Simulation summary

tantalum manganese boride TaMnB<sub>4</sub> [P6/mmm, no. 191], neutral B vacancy, 48-atom cell
functional: PBEsol
average DOS within approximately ±0.4 eV of the Fermi level: 0.288 states/eV per atom
spin polarization P close to the Fermi level: -6.33 %
highest spin magnetic moment among all atomic sites: 2.070 μ_B

TeSO4 [Cc], neutral O vacancy (site 1 of 4), 24-atom cell, from the pure elements
functional: SevenNet-0 (machine-learned potential)
formation energy: 2.5 eV

magnesium copper germanide Mg<sub>2</sub>Cu<sub>3</sub>Ge [P6<sub>3</sub>/mmc, no. 194]
functional: HSE06
average DOS within approximately ±0.4 eV of the Fermi level: 0.165 states/eV per atom

Mo3VS6Se2 [P3m1], neutral S-on-Se antisite (site 1 of 2), 36-atom cell
functional: r2SCAN+D3(BJ)
average outward displacement of the defect's nearest neighbors: -0.037 Å
largest atomic shift in the host crystal: 0.040 Å

Sc<sub>5</sub>Ru<sub>4</sub>Rh intermetallic [P4/mmm, no. 123]
functional: rMS-RPBEl
average DOS within approximately ±0.4 eV of the Fermi level: 0.763 states/eV per atom

barium niobium oxide BaNb<sub>2</sub>O<sub>6</sub> [Pbam, no. 55], Nb-site Ir, 1 in 8
functional: r2SCAN+D3(BJ)-ATM
M<sub>tot</sub> per cell: 2 μ_B
highest spin magnetic moment among all atomic sites: 0.906 μ_B

rhombohedral Na2UI6 [R-3], 2D form, layer number N = 1
functional: PET-OMat-S+D3(BJ) (machine-learned potential)
cleavage energy E<sub>cl</sub>: 0.2 J/m^2

GeBi<sub>4</sub>Te<sub>7</sub> [P-3m1, no. 164]
functional: r2SCAN+SOC
calculated energy separation between the highest filled and lowest empty states: 0.000 eV